First-principles data

| Formula | Space group | System | Functional | Remark | Result |
|---|---|---|---|---|---|
| Si(100)-(2×1), with one H on each dimer atom | - | band of the antisymmetric C-H stretch of CH3 bonded to N (the lower in wavenumber of 2 such; 5 modes per cell) at the reacting site after the step Si-H* + Hf(NEtMe)4 → Si-Hf(NEtMe)3* + HNEtMe, 1.2 nm² cell | DFT (PBEsol) | the product may have lower forms | harmonic vibrational frequency (intensity-weighted average) 2922 cm-1 |
| beta-Si$_3$N$_4$ | - | phosphorus–oxygen complex ($\mathrm{P_{Si}}$–$\mathrm{O_{i}}$), charge -1, Cs symmetry, local vibrational mode: the 2nd highest of 2 found about its light atoms, mostly of atoms other than the defect's P and O, in a phonon gap | r2SCAN meta-GGA | its lab check passed, but had no case like this | harmonic frequency 796 cm-1 |
| hydroxyl-terminated monoclinic HfO$_2$($\bar{1}$11) with 2.3 terminal and 2.3 bridged OH per nm² | - | band of the bend of OH bonded to Hf (mixed with the torsion of OH bonded to Hf; the lower in wavenumber of 2 such; one mode per cell) at the reacting site after the step Mo(CO)6 → Mo(CO)5* + CO, 1.3 nm² cell | rev-vdW-DF2 | such values missed their lab check in r2SCAN+rVV10; the product may have lower forms; less sure, as it couples to atoms that were held | harmonic vibrational frequency 708 cm-1 |
| α-cristobalite SiO$_2$(101) surface with 4.9 single silanol groups per nm² | - | band of the bend of OH bonded to Hf and Si (one mode per cell) at the reacting site after the step Hf-O-H* + SiCl4 → Hf-O-SiCl3* + HCl (earlier: HfCl4 binds at O-H and loses Cl as HCl, then H2O replaces the grafted group's Cl with OH, releasing HCl (three times)), 1.6 nm² cell | rev-vdW-DF2 | such values missed their lab check in r2SCAN+rVV10; the product may have lower forms | harmonic vibrational frequency 989 cm-1 |
| 4H-SiC | P63mc | interstitial C next to interstitial H, 4H polytype, charge 0, Cs symmetry, local vibrational mode: the 6th highest of 7 | r2SCAN meta-GGA | may lie within the host's longitudinal optical band | harmonic frequency 986 cm-1; ω$_{harm}$ (¹²C → ¹³C at the defect's C) 966 cm-1 |